LiVP2Se6 (C2), bands: r2scan, kelvin: 600 by r2SCAN+DMFT on the frontier bands at 600 K, paramagnetic → long-time local moment mz (frontier-band DMFT, PM phase) 2 μB